{"compound": "MgCdS2", "space_group": "P4/mmm", "system": "(110) surface, 15.9 Å film", "method": "GGA-PBEsol", "average distance from each atom to its closest neighbor [Å]": 2.611, "film thickness (nucleus to nucleus) [Å]": 13.60, "shortest interatomic distance [Å]": 2.499}
{"compound": "Sr2ZrTiO6", "space_group": "Fm-3m", "method": "PW91", "remark": "doubtful: it includes the strain energy of another functional's geometry", "ΔEf [eV per atom]": -3.22}
{"compound": "Mg4Zn3O7", "space_group": "C2/m", "method": "r²SCAN+D3(BJ)-ATM", "ΔEf [eV per atom]": -2.40}
{"compound": "(11-20)-oriented ScGaN2 surface", "space_group": "P3m1", "system": "thickness t = 10.2 Å", "method": "vdW-DF-C09", "calculated smallest direct gap [eV]": 1.890}
{"compound": "(100)-oriented ZrGeSb surface", "space_group": "P4/nmm", "system": "thickness t = 9.5 Å", "method": "GGA-PBE", "E_vac − EF [eV]": 4.06}
{"compound": "AlBNP", "space_group": "P-6m2", "system": "neutral B vacancy, +1.5% biaxial epitaxial strain on (0001) (ordered-phase indexing), 48-atom simulation cell, elemental phases as reference", "method": "MACE-MPA-0 (machine-learned potential)", "remark": "doubtful: it includes the strain energy of another functional's geometry", "formation enthalpy [eV]": 1.06}
{"compound": "InGa2PAs2", "space_group": "Cm", "system": "Si substituting for P, 1 in 5", "method": "r²SCAN", "a-axis lattice constant [Å]": 7.033, "b [Å]": 12.20, "c-axis length [Å]": 4.057, "average distance from the dopant site to its 4 nearest neighbors [Å]": 2.454, "atomic volume change ΔΩ/Ω0 [%]": 0.530}
{"compound": "HgTiN2", "space_group": "P3m1", "system": "O at the N position (4-fold site), 1 in every 18 substituted", "method": "GGA-PBE", "a-axis lattice constant [Å]": 3.433, "c-axis length [Å]": 5.806, "average distance from the dopant site to its 4 nearest neighbors [Å]": 2.239, "atomic volume change ΔΩ/Ω0 [%]": 0.790}
{"compound": "Mg2Zn2S3Se", "space_group": "Pmm2", "method": "GGA-PBEsol", "ΔEf [eV per atom]": -1.06}
{"compound": "(100)-oriented In2AlAs3 surface", "space_group": "I-4m2", "system": "thickness t = 8.5 Å", "method": "RPBE+D3", "electron affinity [eV]": 3.87}
{"compound": "(10-10)-oriented wurtzite AlP surface", "space_group": "P63mc", "system": "thickness t = 10.0 Å", "method": "LDA", "E_vac − E_VBM [eV]": 5.84}
{"compound": "(110)-oriented LiI surface", "space_group": "Fm-3m", "system": "thickness t = 17.0 Å", "method": "GGA-PBE", "average distance from each atom to its closest neighbor [Å]": 2.847, "film thickness (nucleus to nucleus) [Å]": 15.20, "shortest interatomic distance [Å]": 2.744}
{"compound": "Ge3Si2C", "space_group": "P3m1", "system": "As at the Ge position (next to 3 Ge and 1 Si), 1 in every 12 substituted", "method": "GGA-PBE", "remark": "doubtful: it includes the strain energy of another functional's geometry", "substitutional energy [eV]": 0.08}
{"compound": "TaW3Se8", "space_group": "Pmm2", "system": "neutral Se vacancy (site 3 of 4), 24 atoms per supercell, pure elements as reference", "method": "SevenNet-0 (machine-learned potential)", "remark": "doubtful: it includes the strain energy of another functional's geometry", "formation enthalpy [eV]": 2.06}
{"compound": "Sc2Al5InO12", "space_group": "R3", "method": "GGA-PBE", "conduction-band effective mass [m_e]": 0.53}
{"compound": "WMoS3Se", "space_group": "Cm", "system": "2D sheet, 3-layer-thick film", "method": "r²SCAN+D3(BJ)", "average distance from each atom to its closest neighbor [Å]": 2.422, "distance between the outermost atomic planes [Å]": 15.89, "avg. interlayer spacing [Å]": 6.310}
{"compound": "TiTaAl4", "space_group": "Amm2", "system": "Zn at the Al position (site 2 of 4), 1 in every 24 substituted", "method": "GGA-PBEsol", "a-axis lattice constant [Å]": 3.976, "b [Å]": 3.884, "c-axis length [Å]": 12.14, "average distance from the dopant site to its 12 nearest neighbors [Å]": 2.785, "atomic volume change ΔΩ/Ω0 [%]": -0.287}
{"compound": "Ge2Sb2Te5", "space_group": "Cm", "method": "GGA-PBE", "a-axis lattice constant [Å]": 13.69, "b [Å]": 6.121, "c-axis length [Å]": 9.637, "ρ_calc [g/cm^3]": 5.874, "average distance from each atom to its closest neighbor [Å]": 2.851, "conventional-cell β [deg]": 134.0, "lab value": "Ge2Sb2Te5 (trigonal, P-3m1): density 6.35 g/cm³ (single crystal, X-ray density)"}
{"compound": "(001)-oriented tetragonal beta-Bi2O3 surface", "system": "thickness t = 5.5 Å", "method": "r²SCAN+rVV10", "remark": "doubtful: it includes the strain energy of another functional's geometry", "specific surface energy [J/m2]": 0.73}
{"compound": "trigonal Se", "space_group": "P3221", "method": "PBE+D3(BJ)", "a-axis lattice constant [Å]": 4.065, "c-axis length [Å]": 5.132, "lab value": "a = 4.36, c = 4.95 Å (gray (hexagonal))"}
{"compound": "(110)-oriented MgTaN2 surface", "space_group": "P4/mmm", "system": "thickness t = 10.9 Å", "method": "GGA-PBEsol", "remark": "doubtful", "E_vac − EF [eV]": 2.79}
{"compound": "ZnHgS2", "space_group": "Cm", "method": "HSE06@PBE", "calculated energy band gap [eV]": 1.63}
{"compound": "Fe2PtPd", "space_group": "Pmmm", "system": "(110) surface, 8.7 Å film", "method": "GGA-PBE", "remark": "doubtful: it includes the strain energy of another functional's geometry", "specific surface energy [J/m2]": 1.68}
{"compound": "(100)-oriented SnSiO4 surface", "space_group": "Pmn21", "system": "thickness t = 5.9 Å", "method": "PBE0@PBE", "calculated energy band gap [eV]": 3.86}
{"compound": "(001)-oriented PdNiGe surface", "space_group": "P4/nmm", "system": "thickness t = 6.3 Å", "method": "WC", "E_vac − EF [eV]": 4.40}
{"compound": "ZrO2", "space_group": "P42/nmc", "system": "(100) surface, 5.4 Å film", "method": "vdW-DF", "electron affinity [eV]": 2.60, "lab value": "ZrO2 (phase not stated): electron affinity 2.4 eV"}
{"compound": "elpasolite Cs2KCrF6", "method": "GGA-PBEsol", "largest atomic spin magnetic moment [μ_B]": 2.791}
{"compound": "TlGaSSe", "space_group": "P3m1", "system": "2D sheet, thickness 1 layer", "method": "LDA", "remark": "doubtful", "E_vac − E_VBM [eV]": 5.02}
{"compound": "(010)-oriented PdSeS surface", "space_group": "Pca21", "system": "thickness t = 11.4 Å", "method": "r²SCAN", "remark": "doubtful: the gap is so narrow that the bands may be crossed or inverted", "calculated energy band gap [eV]": 0.12, "lab value": "bulk PdSeS (PdS2 type): band gap 0.65 eV"}
{"compound": "BN", "space_group": "P-6m2", "system": "2D sheet, 3-layer-thick film", "method": "rev-vdW-DF2", "E_vac − E_VBM [eV]": 5.95}
{"compound": "(110)-oriented face-centered cubic Co surface", "system": "thickness t = 12.4 Å", "method": "MEAM (force field)", "specific surface energy [J/m2]": 2.09, "lab value": "Co (Fm-3m): mean surface energy 1.95 J/m² (solid at melting point)"}
{"compound": "HfZrWN3", "space_group": "Imm2", "system": "(010) surface, 6.7 Å film", "method": "GGA-PBE", "specific surface energy [J/m2]": 1.41}